DFT results

Task: estimate the HSE06+D3(BJ) result for a Se vacancy with added N near the interface of amorphous Al2O3 on monolayer WSe2 (1.6 Å into the monolayer WSe2 from interface 1) (remark: one site in one model; includes a wider rearrangement of the stack; this method missed its lab check).
Answer: transition level above valence band of monolayer WSe2 (0/-1) 0.44 eV